Calculated properties

BH$_{2}$F(a) → BHF(a) + H(a) on the Mo(321) facet by rev-vdW-DF2 → length of the breaking B-H bond in the transition state 1.69 Å, absolute value of the transition-state imaginary frequency, frozen slab 402 cm-1, net atomic Bader charges summed over the adsorbate in the transition state -0.96 e, ZPE difference between transition state and initial state -0.10 eV
H transfer to the surface, BH$_{2}$OC(CF$_{3}$)(CHC(CF$_{3}$)(O))* → BHOC(CF$_{3}$)(CHC(CF$_{3}$)(O))* + H*, on Ir(111) by rev-vdW-DF2 (remark: the saddle has no imaginary mode on a rigid slab; the barrier may be too low, as DFT didn't follow the whole path; the barrier may be far too high, as the path may not begin at the reactant's lowest pose) → length of the breaking B-H bond in the transition state 1.61 Å, net atomic Bader charges summed over the adsorbate in the transition state -0.84 e, ZPE difference between transition state and initial state -0.04 eV
the reaction BH2OC(CH3)(CHC(CH3)(O))* → BHOC(CH3)(CHC(CH3)(O))* + H* on Ru(0001) by rev-vdW-DF2 → length of the breaking B-H bond in the transition state 1.91 Å, absolute value of the transition-state imaginary frequency, frozen slab 280 cm-1, net atomic Bader charges summed over the adsorbate in the transition state -0.83 e